rev-vdW-DF2 gives Co(CH3NC(CH2)NCH3)(Me-amd) adsorbed on Si-terminated CoSi2(111) (Me-amd: N,N'-dimethylacetamidinate) a d_min(Co–Si), adsorbate Co to surface Si of 2.32 Å, a shortest bond from adsorbate Co to surface Co of 2.55 Å, a d_min(N–Si), adsorbate N to surface Si of 1.84 Å, a d_min(N–Co), adsorbate N to surface Co of 2.12 Å, a length of the longest C-C bond within the adsorbed species of 1.51 Å and a maximum Co-N bond length within the adsorbate of 2.25 Å.